Simulation summary

## amorphous multicomponent oxide with In, Ga and Zn cations in a mole ratio of 2:3:1, O atom (neighbours Ga at 1.87 Å (which has 3 O), Ga at 1.90 Å (5 O), Ga at 1.96 Å (5 O); 3.82 Å from the defect) at an O vacancy holding one H (charge -1; as H on metal; the missing O was bonded to 1 In and 2 Ga; nearest metals Ga at 2.0 Å, In at 2.1 Å, Ga at 2.2 Å, Ga at 2.6 Å and Ga at 3.4 Å)
r2SCAN ΔSCF results
remark: not checked against measurements; a learned potential made the glass; it may ionize in a larger cell; metals trap two of the electrons, and in HSE06 such forms are almost never as stable as charge +1; without the cell's charged background, about 0.2 eV higher per unit of positive charge
core-level O 1s binding-energy shift (relative to its element's mean in the defect-free film): -0.56 eV

## ZnInGaO4 [R3m], Er on Zn's site, ordered model, charge +1
r2SCAN + T-matrix results
remark: not checked against measurements; the defect's scattering is probably a little low; a weak resonance can come from the cell's size; the real, disordered material conducts heat much less well
resonant phonon-scattering frequency: 2.1 THz

## Cl on O's site in amorphous In-Ga-Zn oxide (In:Ga:Zn = 5:1:3), at an O site originally bonded to Zn at 1.99 Å, In at 2.05 Å, In at 2.09 Å, Fermi level at the conduction band minimum, against ½Cl2 and ½O2
HSE06 (relaxed in HSE06) results
remark: a learned potential made the glass; not checked against measurements; one site in one model
formation energy (charge +1): 1.04 eV

## AlN(0001) with 75% of the top-layer Al atoms terminated by OH and 25% by H2O, etch step *Al + *OH + HF(g) + NH3(g) → *Al-F + H2O(g) + NH3(g) (HF turning OH into H2O, with NH3 as the proton's relay), 1.00 nm² slab model
r2SCAN+rVV10 results
remark: other bonds change too; the polar slab has an unscreened field; the surface is metastable, as it has a lower form
change in the cell's outward dipole (after the step, with any gaseous product gone, from the surface before the step): -0.03 e Å

## aqueous-phase ligand exchange equilibrium [Fe(H2O)6]³⁺ + NH2OH ⇄ [Fe(NH2OH)(H2O)5]³⁺ + H2O, ligand, in any protonation state: hydroxylamine
r2SCAN-D4/SMD//B3LYP-D4 with 12 explicit outer waters results
remark: the same calculation in ωB97M-V/SMD missed its lab check; the method's mean absolute error on like measurements is 1.9 log units
log10 of the binding constant at 25 °C: 6.4

## AlH(CH3)Cl adsorbed on Al/Ni-terminated NiAl(110)
RPBE//rev-vdW-DF2 results
remark: the same calculation in rev-vdW-DF2 missed its lab check
adsorption energy (negative if bound): -1.19 eV
formation energy (against Al(s), CH4(g), HCl(g) and H2(g)): -1.18 eV

## gaseous SiMe(SiH3), name: methyl(silyl)silicon
ωB97M-V//ωB97X-D3(BJ) results
Si 3p share of the extra electron's orbital in the relaxed anion: 89 %
H 1s share of the extra electron's orbital in the relaxed anion: 9 %
root-mean-square radius of the extra electron's orbital in the relaxed anion: 2.0 Å

## Al3Sc (scandium trialuminide) [#221], Cu solute, chemical-potential range limited by precipitation of the pure elements or by vacancies forming spontaneously, without other compounds as competing phases
optB86b-vdW on r2SCAN geometries results
remark: the same calculation in r2SCAN missed its lab check
equilibrium activation energy of diffusion by Al vacancies, from its most stable site (Al-rich): 2.58 eV
equilibrium activation energy of diffusion by Al vacancies, from its most stable site (Sc-rich): 1.94 eV

## tetragonal (P4mm) PbTiO3(001) sandwiched between short-circuited Rh(001) electrodes, 17 cation planes thick, ending in TiO2, fcc Rh strained to fit the film, abrupt single-domain model, planes counted from the interface that the polarization points away from
r2SCAN+rVV10 results
remark: not checked against measurements
out-of-plane polar cation-anion offset in cation plane 13: 0.27 Å
out-of-plane polar cation-anion offset in cation plane 14: 0.33 Å
out-of-plane polar cation-anion offset in cation plane 15: 0.25 Å
out-of-plane polar cation-anion offset in cation plane 16: 0.28 Å
out-of-plane polar cation-anion offset in cation plane 17: 0.23 Å

## cyclo-CH2CH2CH2CH2CHCH_ads at the Pt(111) surface
detailed balance with unit sticking on r2SCAN+rVV10//rev-vdW-DF2 results
remark: the same calculation in rev-vdW-DF2 missed its lab check on binding energies
log10 of the desorption rate constant in s⁻¹ (200 °C): -1.6
log10 of the desorption rate constant in s⁻¹ (300 °C): 1.7
log10 of the desorption rate constant in s⁻¹ (400 °C): 3.9

## gaseous SnMe3(OPh), name: trimethyl(phenoxo)tin
r2SCAN-D4//ωB97X-D3(BJ) results
remark: not checked against measurements
vertical ionization energy: 7.55 eV
adiabatic ionization energy: 7.19 eV
adiabatic electron affinity: 0.32 eV
anion vertical detachment energy: 1.95 eV

## S-covered Ni(100) at a coverage of 16.7 S atoms/nm², starting from the clean surface, A = 0.96 nm² per surface cell
r2SCAN+rVV10 results
remark: a rebuilt layer, which a real surface needn't reach; from a provisional projection; its electronic state is in doubt
mean S-Ni ICOHP (added S bonded to 7 Ni, with at least one of those over 0.6 Å above it): -1.91 eV
mean S-Ni bond order ICOBI (added S bonded to 7 Ni, with at least one of those over 0.6 Å above it): 0.24

## uncovered Ir(111) surface, reaction HfCl4 → HfCl3* + Cl* (dissociative adsorption), lateral cell area of 1.02 nm²
transition-state theory on rev-vdW-DF2//r2SCAN+rVV10 results
remark: r2SCAN+rVV10 missed its lab check on barriers; the saddle may be that of another motion
log10 of the rate constant of crossing the barrier in s⁻¹ (from the adsorbed state, 100 °C): 6.9
log10 of the rate constant of crossing the barrier in s⁻¹ (from the adsorbed state, 200 °C): 8.2
log10 of the rate constant of crossing the barrier in s⁻¹ (from the adsorbed state, 300 °C): 9.0
log10 of the rate constant of crossing the barrier in s⁻¹ (from the adsorbed state, 400 °C): 9.6

## amorphous multicomponent oxide with In, Ga and Zn cations in a mole ratio of 2:1:3, O atom (bonded to 2 In and 2 Zn; 2.80 Å from the defect) at interstitial H (charge -1; as H on metal; nearest metals Zn at 1.7 Å, In at 2.0 Å, Zn at 3.0 Å, In at 3.0 Å and Zn at 3.5 Å)
LAK on r2SCAN geometries results
remark: such values missed their lab check; a learned potential made the glass; usually not the lowest form at this charge
quadrupole coupling C_Q of ¹⁷O: 2.96 MHz

## amorphous Ta2O5 surface with an OH density of 4.7 nm⁻², reaction SiMe2(NMe2)2 → SiMe2(NMe2)* + NMe2* (SiMe2(NMe2)2 = bis(dimethylamino)dimethylsilane), 1.27 nm² periodic slab, gas held at 10 Pa
transition-state theory on optB88-vdW//r2SCAN+rVV10 results
remark: r2SCAN+rVV10 missed its lab check on sticking probabilities; one patch of a glass that a learned potential made; the slab has a lower form; with estimated vibrations
log10 of the rate constant of the reaction from the adsorbed state in s⁻¹ (250 °C): 3.6

## reactant complex for HfCl4 + Si(NH2)4 → Hf(NHSi(NH2)3)Cl3 + HCl in the gas phase, singlet; second reactant: a molecular model of an amino group; surface modeled: silicon nitride
ωB97X-D3(BJ) results
H-Cl distance (bond that the reaction forms): 2.82 Å
H-Cl Mayer bond order (bond that the reaction forms): 0.00

## (0001) face of beta-Si3N4 bearing 6.0 NH2 and 6.0 NH species per square nanometre, Cl atom (in ClHSi; bonded to Si) of the adsorbed product of the step N-SiH2Cl* + H → N-SiHCl* + H2 (earlier: SiH2Cl2 binds at N-H and loses Cl as HCl), adsorbed at an areal density of 0.67/nm²
PBEsol ΔSCF on r2SCAN+rVV10 geometries results
remark: its lab check passed, but had no case like this; the product may have lower forms
core-level Cl 2p3/2 binding energy (from the vacuum level of the adsorbate-free surface, calibrated to one measured line): 203.81 eV

## bond scission in HCN* yielding CH* + N* on Si-terminated HfSi(210) (axes chosen so that b < c < a)
RPBE//rev-vdW-DF2 results
activation barrier from the adsorbed reactant: 0.79 eV
energy of the transition state relative to the gas-phase reactant: -0.18 eV

## bare Mo(110), C atom (in C8H13Pt; bonded to 3 C, and to Mo of the surface) of the adsorbed product of the step Pt(MeCp)Me3 → Pt(MeCp)Me2* + Me*, coverage 0.89 per nm²
RPBE ΔSCF on r2SCAN+rVV10 geometries results
remark: not checked against measurements; the product may have lower forms
core-level C 1s binding-energy shift (relative to C bonded to 3 C and Pt in gaseous Pt(MeCp)Me3, after adding the adsorbate-free surface's work function): -1.96 eV

## the reaction Rh(CH2CHCH)* → Rh* + CH2CHCH* on Al/Rh-terminated RhAl(110)
harmonic transition-state theory on optB88-vdW//rev-vdW-DF2 results
remark: the same calculation in rev-vdW-DF2 missed its lab check on barriers
log10 of the forward rate constant in s⁻¹ (200 °C): 4.3
log10 of the forward rate constant in s⁻¹ (300 °C): 5.9
log10 of the forward rate constant in s⁻¹ (400 °C): 7.0
log10 of the backward rate constant in s⁻¹ (300 °C, per site at unit coverages): 11.1

## decomposition of adsorbed RuH(PF3)2 to adsorbed RuH(PF3) and adsorbed PF3 on the Ru(0001) surface
optB88-vdW//rev-vdW-DF2 results
remark: this method puts whole depositions too far uphill; a bond is so stretched that an adsorbate may be little more than its pieces; a ligand is bound by another atom than usual
reaction energy (each species adsorbed separately): -0.48 eV

## CHCCHCHC* → CCHCHC* + CH* on Si-terminated NbSi2(10-12)
rev-vdW-DF2 results
remark: not checked against measurements
reaction energy (each species adsorbed separately): -0.37 eV

## loss of one N(CH3)2 ligand from Al(N(CH3)2)2(Me-amd)* to give Al(N(CH3)2)(Me-amd)* + N(CH3)2* on CoAl(110) (Al/Co-terminated), Me-amd: N,N'-dimethylacetamidinate
RPBE//rev-vdW-DF2 results
remark: the program warned about an electronic state; a lower path, on which other bonds change too, may exist
energy of the transition state relative to the gas-phase reactant: 1.07 eV

## amorphous Ga-Zn oxide (Ga:Zn = 5:1), Zn atom (neighbours O at 1.93, 1.94 and 1.97 Å; nearest metal Ga at 2.95 Å; 2.34 Å from the defect) at an O vacancy (charge +1; the missing O was bonded to 2 Ga and 1 Zn; nearest metals Ga at 1.5 Å, Zn at 2.3 Å, Ga at 2.4 Å, Ga at 3.0 Å and Zn at 3.5 Å)
HSE06 on r2SCAN geometries results
remark: a learned potential made the glass; this form is never the stable one in HSE06
net s spin on the atom (in its PAW sphere): 0.007 electrons
net p spin on the atom (in its PAW sphere): 0.011 electrons
net d spin on the atom (in its PAW sphere): 0.005 electrons